crystal & case & method & remark & result \\
\hline
aqueous cleavage of the Si-O bond of SiF3-OPO(OH)2 (a cluster model of phosphosilicate glass) by F⁻ & 3 additional explicit water molecules, 1 M etchant, associative mechanism & LC-ωPBE-D3(BJ)/SMD//B3LYP-D4 & this method missed its lab check; no saddle was found, so a constrained structure stands in for it & free energy of the Si–O bond-forming transition state TS1 relative to the isolated reactants at 25 °C -21.0 kJ mol⁻¹ \\
Si-Si bond cleavage in SiF$_{3}$-Si(SiH$_{3}$)$_{3}$ (a cluster model of silicon) by OH⁻ in aqueous solution & 3 additional explicit water molecules, 1 M etchant, associative mechanism & ωB97M-V/C-PCM//B3LYP-D4 & this method missed its lab check; no saddle was found, so a constrained structure stands in for it; in ωB97M-V/SMD it lies below a neighboring minimum, so is no barrier from that side & Gibbs energy of activation for TS1 measured from the separated reactants (Si-O formation and H transfer, 25 °C) 36.7 kJ mol⁻¹ \\
the aqueous cleavage of the Si-N bond of Si(NH2)F2-NH2 (a cluster model of silicon nitride) by water & 3 further explicit waters, in pure water, associative path & PBE0-D3(BJ)/SMD//B3LYP-D4 & this method missed its lab check; in ωB97M-V/SMD it lies below a neighboring minimum, so is no barrier from that side & free energy of the Si–O bond-forming transition state TS1 relative to the isolated reactants at 25 °C 29.3 kJ mol⁻¹; TS2 free energy referenced to the free reactants (H-transfer step, T = 25 °C) 30.0 kJ mol⁻¹; Gibbs free energy of TS3 (2 H transfers) relative to the separated reactants at 25 °C 25.9 kJ mol⁻¹ \\
the aqueous cleavage of the Si-O bond of Si(OSi(OH)3)(OH)2-OSi(OH)3 (a cluster model of SiO2) by water & 3 further explicit waters, in pure water, associative path & LC-ωPBE-D3(BJ)/SMD//B3LYP-D4 & this method missed its lab check; in ωB97M-V/SMD it lies below a neighboring minimum, so is no barrier from that side & ΔG‡(TS1) relative to separated reactants (Si–O formation + 2 H transfers, 25 °C) 68.7 kJ mol⁻¹; TS2 free energy referenced to the free reactants (H-transfer step, T = 25 °C) 70.2 kJ mol⁻¹ \\